Computed values

crystal & symmetry & functional & remark & E$_{form}$ [eV/atom] \\
\hline
Ti$_{5}$C$_{4}$O & Immm, no. 71 & r2SCAN meta-GGA & - & -1.45 \\
LiAlSnSe4 & Imma & vdW-DF-cx & doubtful: it includes the strain energy of another functional's geometry & -0.75 \\
Mg2InSbO6 & R3 & GGA-PBEsol & - & -2.07 \\
CsCl-type LaTl & Pm-3m & DFT-LDA & doubtful: it includes the strain energy of another functional's geometry & -0.45 \\
SrZnO$_{2}$ (strontium zinc oxide) & Cmcm, no. 63 & HSE06 hybrid DFT & - & -2.15 \\
BaIrO3 & C2/c & SevenNet-l3i5 (machine-learned potential) & - & -1.56 \\
Mg$_{2}$AlGaS$_{5}$ & C2/m, no. 12 & MACE-MPA-0+D3(BJ) (machine-learned potential) & - & -1.25 \\
ScInW$_{2}$O$_{8}$ & P$\bar{3}$m1, no. 164 & GGA-PBEsol & - & -2.31 \\
HoIn3 & Pm-3m & BEEF-vdW & - & -0.36 \\
PdFe$_{2}$Cu$_{2}$Ni$_{2}$ & P$\bar{1}$, no. 2 & MACE-MPA-0 (machine-learned potential) & - & 0.02 \\
Hg4Mg8Te7SSe4 & P3m1 & AM05 & doubtful: it includes the strain energy of another functional's geometry & -0.69 \\
BaAuO$_{2}$ & C2/m, no. 12 & PBEsol+D3(BJ) & doubtful: it includes the strain energy of another functional's geometry & -1.60 \\
YLu$_{3}$Si$_{4}$ & Cm, no. 8 & PET-MAD-S 1.6 (machine-learned potential) & - & -0.85 \\
Sc$_{2}$C (discandium carbide) & P$\bar{3}$m1, no. 164 & DFT-LDA & doubtful: it includes the strain energy of another functional's geometry & -0.45 \\
Mn$_{2}$Rh$_{6}$B & Fm$\bar{3}$m, no. 225 & r2SCAN meta-GGA & - & -0.32 \\
CdGeO3 & R-3c & GGA-PBEsol & - & -1.46 \\
ordered Mg$_{0.4}$Cd$_{0.6}$S$_{0.6}$Se$_{0.4}$ & Imm2, no. 44 & HSE06 hybrid DFT & - & -1.07 \\
Hf6CuTe2 & P-62m & GGA-PBEsol & - & -0.42 \\
IrCo$_{5}$ & Cm, no. 8 & GAM & doubtful: it includes the strain energy of another functional's geometry & 0.04 \\
Cs$_{5}$AuAsP & R3m, no. 160 & GGA-PBEsol & - & -0.38 \\
ReTe$_{2}$ (rhenium ditelluride) & Pa$\bar{3}$, no. 205 & PET-OMat-S (machine-learned potential) & - & 0.24 \\
Zr$_{5}$Ni$_{3}$ & P$\bar{4}$m2, no. 115 & GGA-PBEsol & - & -0.12 \\
Sc3BiTe2 & I4/mmm & r²SCAN+SOC & doubtful: it includes the strain energy of another functional's geometry & -1.14 \\
Co2Pt2Ni7 & C2/m & r2SCAN meta-GGA & - & -0.05 \\
ordered Mg$_{0.6}$Zn$_{0.2}$Hg$_{0.2}$S$_{0.2}$Te$_{0.8}$ & Cm, no. 8 & GGA-PBEsol & - & -0.62 \\
Ba4SrAu5 & P4/mmm & r2SCAN meta-GGA & - & -0.76 \\
chalcopyrite CdSnSb$_{2}$ & - & DFT-LDA & - & 0.00 \\
CsAcCl4 & Fd-3m & GGA-PBEsol & - & -2.33 \\
V$_{5}$Mo$_{3}$ & P4/mmm, no. 123 & MACE-MPA-0 (machine-learned potential) & - & -0.10 \\
Mg$_{2}$Pt$_{3}$Pd$_{8}$ & P$\bar{1}$, no. 2 & r2SCAN meta-GGA & - & -0.33 \\
ordered In$_{0.5}$Al$_{0.5}$P$_{0.5}$Sb$_{0.5}$ & P2$_{1}$/m, no. 11 & GGA-PBEsol & - & -0.11 \\
Mg$_{3}$ZnN & Pm$\bar{3}$m, no. 221 & RPA@r²SCAN & - & -0.35 \\